DFT results

Task: estimate the LAK on r2SCAN geometries result for a Zn atom (neighbours O at 1.89, 1.97 and 1.99 Å; H at 1.66 Å; nearest metal Zn at 2.84 Å; 1.66 Å from the defect) at an O vacancy holding one H (charge +1; as H on metal; the missing O was bonded to 2 In and 2 Zn; nearest metals Zn at 1.8 Å, Zn at 1.8 Å, In at 2.6 Å, In at 2.7 Å and Ga at 2.8 Å) in melt-quenched amorphous InGaZnO4 (quench rate 270 K/ps) (remark: such values missed their lab check; a learned potential made the glass).
Answer: quadrupole coupling C_Q of ⁶⁷Zn 10.8 MHz and field-gradient asymmetry η 0.75